Crystal & Symmetry & Functional & DOS within ~0.2 eV of E$_{F}$ [states/eV per atom] \\
\hline
ZrTiSi2 & Pmc21 & PBE & 0.306 \\